Calculated properties

| Formula | Space group | Case | Method | Calculated smallest direct gap [eV] |
|---|---|---|---|---|
| O₅SbTa | I4mm, No. 107 | external pressure of 5 GPa | HSE06@PBE | 3.796 |